DFT-PBEsol gives W2TiC2 [Immm, no. 71] a lowest optical phonon at the zone centre (negative if imaginary) of 158.4 cm⁻¹.